## Al5As2P2Sb (010) (space group No. 44), 6.0 Å film
LAK results
remark: doubtful: it includes the strain energy of another functional's geometry
surface energy: 0.91 J/m²

## LiNO3 (lithium nitrate) (space group No. 167), Co_Li center, 1 in 8
DFT (PBEsol) results
remark: doubtful
substitution energy: 3.87 eV

## luzonite-type InGa3P4 (space group P-43m)
RPBE results
energy of mixing from InP and GaP in the F-43m structure: 17.77 meV/atom

## Cd2MgO4Zn (space group No. 6), neutral V_Cd center (site 1 of 2), 32-atom cell
PBE+D3(BJ) results
net spin moment of the cell: 1.998 μB
largest spin moment on one atom: 0.288 μB

## Ge3Si (space group P3m1), (11-20) surface, 9.9 Å film, hydrogen-capped
HSE06 hybrid DFT results
calculated smallest direct gap: 2.087 eV

## CoTi (space group No. 221)
DFT (PBEsol) results
remark: doubtful
magnetic moment: 0.37 μB per atom

## Ga3Sn (space group No. 8), Zn_Ga center (site 1 of 3), 1 in 24
MACE-MPA-0 (machine-learned potential) results
substitution energy: 0.04 eV

## In2GaPAs2 (space group P3m1), Mg substituting for In (next to 3 As and 1 P), 1 in 8
r2SCAN meta-GGA results
remark: doubtful: it includes the strain energy of another functional's geometry
substitution energy: 0.02 eV

## V2CB, (110) film, about 8 Å thick ({100} on the underlying cubic axes), with Cr for the outermost V
DFT (PBE) results
work function: 4.79 eV

## AgI4Na3 (space group No. 215)
r2SCAN meta-GGA results
electron effective mass: 0.34 electron masses

## Co9Pd5 (space group No. 156)
DFT (PBE) results
density of states within about 0.4 eV of the Fermi level: 0.967 states/eV per atom
spin polarisation near the Fermi level: -63.74 %
largest spin moment on one atom: 1.890 μB

## Mg3Au (space group P63/mmc), under -0.8% of biaxial strain in the (0001) plane
DFT (PBE) results
lattice constant a: 4.669 Å
lattice constant c: 8.575 Å
measured: unstrained Mg3Au (DO_18, P63/mmc): a = 4.63, c = 8.44 Å